Simulation summary

compound; space group; case; functional; result
VCu₅Al₂; Pmmm, No. 47; neutral antisite Al on the Cu sublattice (Al(Cu)) (next to 8 Cu), simulation box of 32 atoms; HSE06; "N(E) within ~0.4 eV of EF 0.190 states/eV per atom; M_tot per cell 0.000 μB; maximum local spin moment 2.325 μB"
Sr₅Ga₂Sn; Fmmm, No. 69; neutral Sr monovacancy (VSr) (8-fold site), simulation box of 32 atoms; r2SCAN-L; N(E) within ~0.4 eV of EF 0.720 states/eV per atom
TaNb₃Ru₁₂; Im-3m, No. 229; -; LDA; N(E) within ~0.4 eV of EF 1.119 states/eV per atom
Fe9PtPdNi; Pm; -; PBEsol; "N(E) within ~0.4 eV of EF 1.268 states/eV per atom; spin polarization P close to the Fermi level -28.03 %; maximum local spin moment 2.662 μB"